Computed values

titanium disilicide (TiSi2) (Fddd), Ag_Ti center, with a the shortest axis and c the longest | RPBE (remark: not checked against measurements) | relative formation energy of Ag (most stable site = 0) under extreme Ti-rich conditions, at which a native defect forms at no energy cost 1.91 eV | relative formation energy of Ag (most stable site = 0) under extreme Si-rich conditions, at which a native defect forms at no energy cost 0.00 eV | ΔEf relative to the most stable Ag site (midpoint chemical potentials) 0.00 eV
nickel monosilicide (NiSi) (Pnma), Ag_Ni center | RPBE (remark: not checked against measurements) | relative formation energy of Ag (most stable site = 0) under extreme Ni-rich conditions, at which a native defect forms at no energy cost 1.84 eV | relative formation energy of Ag (most stable site = 0) under extreme Si-rich conditions, at which a native defect forms at no energy cost 0.00 eV | ΔEf relative to the most stable Ag site (midpoint chemical potentials) 0.00 eV
scandium trialuminide (Al3Sc) (Pm-3m), Ag_Sc center | RPBE (remark: not checked against measurements) | relative formation energy of Ag (most stable site = 0) under extreme Al-rich conditions, at which a native defect forms at no energy cost 0.25 eV | relative formation energy of Ag (most stable site = 0) under extreme Sc-rich conditions, at which a native defect forms at no energy cost 3.22 eV | ΔEf relative to the most stable Ag site (midpoint chemical potentials) 1.73 eV
CoSi (P213), Ag on Si's site | DFT (PBEsol) (remark: not checked against measurements; it's magnetic in only some functionals) | relative formation energy of Ag (most stable site = 0) under extreme Co-rich conditions, at which a native defect forms at no energy cost 0.00 eV | relative formation energy of Ag (most stable site = 0) under extreme Si-rich conditions, at which a native defect forms at no energy cost 2.12 eV | ΔEf relative to the most stable Ag site (midpoint chemical potentials) 0.08 eV